First-principles data

Calculations on V_O plus 2 N replacing 2 neighboring O, near the a-HfO2/a-In3GaZn2O8 heterointerface (d_int = 0.1 Å (in a-HfO2, from interface #1)) with HISS (remark: one site in one model; a lower state of another sort isn't counted; a lower structure may be missing; involves a charge at which two N have bonded as N2 or its anion; the defect moves or rebonds away from this site; not checked against measurements) yield a passivation reaction energy (negative if exothermic) exchanging atoms with N2 molecules and O2 molecules (Fermi level at mid-gap of amorphous In3GaZn2O8) of 6.44 eV.
Calculations on V_O plus 2 N replacing 2 neighboring O, near the a-HfO2/a-SiO2 heterointerface (d_int = 1.2 Å (in a-HfO2, from interface #1)) with HSE06 hybrid DFT (remark: one site in one model; a nearby site is lower; a lower state of another sort isn't counted; a lower structure may be missing; not checked against measurements) yield a passivation reaction energy (negative if exothermic) exchanging atoms with N2 molecules and O2 molecules (Fermi level at mid-gap of amorphous HfO2) of 7.18 eV.